Simulation summary

Crystal & Space group & System & Theory & Formation energy of ionised Cu at the valence-band top [eV] \\
\hline
GeMo2Te4Cl2 & P-3m1 & Cu on Ge's site & derived from HSE06, and from a hydrogen-like model (on r²SCAN+rVV10's band mass), and from the study of a defect (r²SCAN+rVV10, against HSE06's band edges) & -1.00 \\